Task: estimate the HSE06 hybrid DFT result for α-KMo<sub>2</sub>O<sub>2</sub>(PO<sub>4</sub>)(P<sub>2</sub>O<sub>7</sub>).
Answer: highest Mo on-site moment magnitude within atom-centered spheres 0.41 Bohr magnetons

Q: What does r²SCAN shifted to the HSE06 gap + spin-orbit coupling give for trigonal PbZn<sub>2</sub>F<sub>6</sub> (#162)?
A: The refractive index n (λ → ∞) is 1.63, the ε<sub>∞</sub> is 2.65, the n(589 nm) is 1.65, the double refraction at long wavelengths is 0.007, the 589 nm birefringence is 0.008 and the reciprocal dispersive power is 39.

Q: What does r2SCAN meta-GGA give for tetragonal HfZr<sub>8</sub> (#139)?
A: The theoretical band gap including spin-orbit coupling is 0.00 eV.

Q: What does r²SCAN+U give for monoclinic BaMn<sub>2</sub>FeSi<sub>2</sub>O<sub>9</sub> (#5)?
A: The silicon 3p occupation number per atom is 0.9, the barycentre of the filled part of the Si 3p band referenced to the valence band edge E<sub>v</sub> is -5.61 eV, the oxygen 2p occupation number per atom is 5.2 and the barycentre of the filled part of the O 2p band referenced to the valence band edge E<sub>v</sub> is -3.83 eV.